Within ωB97M-V//ωB97X-D3(BJ), the gas-phase ion-pair formation e⁻ + thiophene → C4H3S⁺ (SMILES [c]1ccsc1) + H⁻ + e⁻ (remark: not checked against measurements; a ground state's spin is unsure) is found to have a thermodynamic threshold energy at 0 K of 12.76 eV.

the gas-phase dissociative electron attachment e⁻ + HfCl(OMe)2 → HfCl(OMe)⁻ + OCH3 was studied in PBE0-D3(BJ)//ωB97X-D3(BJ) (remark: not checked against measurements), where its thermodynamic threshold energy at 0 K equals 4.25 eV.

the gas-phase dissociative ionization e⁻ + tBu-dad → (CH3)3CNCHCNC(CH3)3 + H⁺ + 2 e⁻ (parent molecule: 1,4-di-tert-butyl-1,4-diazabutadiene) was studied in PBE0-D3(BJ)//ωB97X-D3(BJ), where its thermodynamic threshold energy at 0 K equals 17.43 eV.

the gas-phase dissociative ionization e⁻ + Ga(C5Me5)Me → Ga(C5Me5) + CH3⁺ + 2 e⁻ was studied in ωB97M-V//ωB97X-D3(BJ) (remark: not checked against measurements), where its thermodynamic threshold energy at 0 K equals 10.08 eV.

Within r2SCAN-D4//ωB97X-D3(BJ), the gas-phase dissociative ionization e⁻ + Si2HCl5 → SiCl3SiHCl + Cl⁺ + 2 e⁻ (parent molecule: pentachlorodisilane) (remark: not checked against measurements) is found to have a thermodynamic threshold energy at 0 K of 17.51 eV.

the electron-induced loss of a singly charged fluorine cation from gas-phase SF4Br leaving neutral SF3Br and 2 free electrons was studied in PBE0-D3(BJ)//ωB97X-D3(BJ) (remark: not checked against measurements; a species has a lower, rearranged form; the neutral has a lower form), where its thermodynamic threshold energy at 0 K equals 19.01 eV.

Within CCSD(T)//ωB97X-D3(BJ), the dipolar dissociation (DD) channel e⁻ + BiF3 → F⁻ + [BiF2]⁺ + e⁻ (gas phase) (remark: not checked against measurements) is found to have a thermodynamic threshold energy at 0 K of 9.74 eV.

Within B2GP-PLYP-D3(BJ)//ωB97X-D3(BJ), dissociative electron capture by gaseous ZrFCl2 to give ZrCl2⁻ and atomic fluorine (remark: not checked against measurements) is found to have a thermodynamic threshold energy at 0 K of 5.35 eV.

Within r2SCAN-D4//ωB97X-D3(BJ), the gas-phase dissociative ionization e⁻ + GeHMeCl → GeHMe⁺ + Cl + 2 e⁻ (remark: not checked against measurements) is found to have a thermodynamic threshold energy at 0 K of 11.60 eV.

Within PBE0-D3(BJ)//ωB97X-D3(BJ), the GaH2⁻ + NH3 channel of dissociative attachment to GaH2(NH3) in the gas phase (remark: not checked against measurements) is found to have a thermodynamic threshold energy at 0 K of -0.40 eV.

the dipolar dissociation (DD) channel e⁻ + MoO2F → F⁻ + [MoO2]⁺ + e⁻ (gas phase) was studied in B2GP-PLYP-D3(BJ)//ωB97X-D3(BJ) (remark: not checked against measurements; spin-contaminated), where its thermodynamic threshold energy at 0 K equals 11.13 eV.

the gas-phase ion-pair formation e⁻ + ZrCl(OMe)2 → Zr(OMe)2⁺ + Cl⁻ + e⁻ was studied in PBE0-D3(BJ)//ωB97X-D3(BJ) (remark: not checked against measurements), where its thermodynamic threshold energy at 0 K equals 7.63 eV.